DFT results

[LDA] Ga₇N₂P₄As [R3m]: calculated E_g = 0.00 eV
[PBEsol] Pb₃SnIr₂ [Pn3̄m]: calculated E_g = 0.00 eV
[HSE06] Sc₂Ag₂SSe₃ [C2]: calculated E_g = 2.62 eV
[HSE06] PbLu [Cmcm]: calculated E_g = 0.00 eV
[r2SCAN] La2Ir2Pd [C2/m]: calculated E_g = 0.00 eV
[HISS] PdGa₆La [P4/mmm]: calculated E_g = 0.00 eV
[r2SCAN] Bi₃AgS₆ [P1̄], -0.8% [010] uniaxial strain: calculated E_g = 0.00 eV
[DD-r2SCANH] HgLiI₃ [C2/m]: calculated E_g = 3.32 eV
[GW (G0W0 from PBEsol)] Li4BaSb2 [R-3m]: calculated E_g = 1.11 eV
[r2SCAN+SOC] ordered W₀.₅Mo₀.₅Si₂ [P4/mmm]: calculated E_g = 0.00 eV
[PBEsol] NiLaGe₂ [R3̄m]: calculated E_g = 0.00 eV
[r2SCAN] Cu2PtNi [Pmmm], on the lattice of Ru2PtNi: calculated E_g = 0.00 eV
[HISS] NaAlSnS4 [I-4]: calculated E_g = 4.57 eV
[HSE06] NbPO5 [P4/nmm]: calculated E_g = 4.89 eV
[DSH] InCd₂SbO₆ [R3]: calculated E_g = 3.41 eV
[LDA] In4AlAs4Sb [R3m], +2.25% shear strain between [1-100] and [11-20]: calculated E_g = 0.00 eV
[HSE06] TaGe [I4₁md], in the TaP lattice: calculated E_g = 0.00 eV
[mBJ] MgPbC₂O₆ [R3̄], in the BaMgC₂O₆ lattice: calculated E_g = 5.88 eV
[rev-vdW-DF2] Ti4Pt4Pb3Si [Amm2]: calculated E_g = 0.60 eV
[LDA] aluminum nitride (AlN) [F4̄3m], biaxially strained by +2% in the (001) plane: calculated E_g = 3.03 eV [measured: unstrained AlN (zinc blende, F-43m): band gap 5.34 eV (indirect)]
[r2SCANh] SrZrN2 [R-3m]: calculated E_g = 1.12 eV
[sX-LDA] BiAgLiAsO₆ [R3]: calculated E_g = 2.03 eV
[HSE06+D3(BJ)] MgZnPb2Br8 [C2/m]: calculated E_g = 3.43 eV
[HSE06] HgBa₂O₂Br₂ [C2/m], +2.4% [001] uniaxial strain (remark: doubtful: the step to a band edge, which was taken from another method's bands, may not hold here): calculated E_g = 4.93 eV
[PBEsol] ZrTa3Cr8 [P-4m2]: calculated E_g = 0.00 eV
[r2SCAN+SOC] SnGe3 [R-3m], +3% uniaxial strain along [11-20], other dimensions held: calculated E_g = 0.00 eV
[BEEF-vdW] Ag₂YSi₂ [Fmmm]: calculated E_g = 0.00 eV
[HSE06] RhV₂C [R3̄m]: calculated E_g = 0.00 eV
[HSE06] PbZrLa [P4/nmm]: calculated E_g = 0.00 eV
[HSE12s] Al₃In₂P₄As [R3m], in the In₂Ga₃P₄As lattice: calculated E_g = 1.28 eV
[AM05] 312 MAX phase Ti₃C₂Ge, (0001) plane strained biaxially by +1.6%, remaining dimensions unchanged: calculated E_g = 0.00 eV [measured: unstrained Ti3C2Ge (MAX phase, P63/mmc): band gap 0 eV (a metal, no gap)]
[M05] Al₂InPAs₂ [I4̄m2], -3% uniaxial deformation along [110], cell otherwise fixed: calculated E_g = 2.81 eV